{"compound": "elementary step SiH2OC(CH3)(CHC(CH3)(O))(ads) → acac(ads) + SiH2(ads) on the Cu(111) surface", "system": "acac: acetylacetonate", "method": "harmonic transition-state theory on rev-vdW-DF2", "remark": "this method missed its lab check on barriers", "log10 of the rate constant of the forward reaction in s⁻¹ at 200 °C": 4.1, "log10 of the rate constant of the forward reaction in s⁻¹ at 300 °C": 5.5, "log10 of the rate constant of the forward reaction in s⁻¹ at 400 °C": 6.5, "log10 of the reverse rate constant in s⁻¹ at 300 °C, per site at unit coverages": 11.0}